DFT results

Compound & Symmetry & Case & Functional & Result \\
\hline
TiCr5 & C2/m & on the lattice of TiV5 & r2SCAN+rVV10 & DOS within ~0.2 eV of E$_F$ 0.765 states/eV per atom \\
Ti$_3$SnO$_8$ & P$\bar{4}$3m & - & revTPSS & average volume per atom 9.9 Å3/atom \\